{"compound": "magnesium dimolybdate", "space_group": "P21/c", "method": "a calculation of effective masses (r2SCAN on HSE06's structure, without spin-orbit coupling)", "m*_DOS,e [m_e]": 6.15, "hole density-of-states effective mass [m_e]": 18.33, "avg. m_h* [m_e]": 14.28, "minimum energy separation to the next conduction band for states near the CBM [eV]": 0.00, "m*_e along the lightest axis [m_e]": 1.55, "electron effective mass in the heaviest direction [m_e]": 11.62}
{"compound": "(111) Li2SbSi surface", "space_group": "P4/mmm", "method": "r2SCAN", "surface energy [J/m^2]": 0.43}
{"compound": "Be3O6Te", "space_group": "R-3", "method": "r2SCAN", "ε_∞ (r2SCAN)": 2.95}
{"compound": "Mn2STe", "space_group": "Pmn21", "method": "r2SCAN+rVV10", "ρ [g/cc]": 4.45, "E_hull (compound itself excluded from the hull) [meV per atom]": 70, "cohesive energy (E_coh) [eV/atom]": 3.89}